DFT results

[DFT-LDA] MoSSe (space group P-3m1): modulus of rigidity (Hill average) = 33.49 GPa, VRH Young's modulus = 83.44 GPa, C11 = 214.3 GPa, C12 = 56.71 GPa, C13 = 18.60 GPa